Computed values

Formula & Space group & Case & Theory & Volume [Å³ per atom] \\
\hline
cubic K$_2$RbAsF$_6$ & Fm$\bar{3}$m & - & LAK & 19.8 \\
tetragonal yttrium iron germanide (YFe$_2$Ge$_2$) & I4/mmm & biaxially strained by +0.75% in the (001) plane & GGA-PBEsol & 15.6 \\
triclinic Li$_7$Al intermetallic & P$\bar{1}$ & - & HSE & 18.3 \\
trigonal lead cadmium beryllium selenide (Pb$_2$CdBeSe$_4$) & P3m1 & - & GGA-PBEsol & 28.8 \\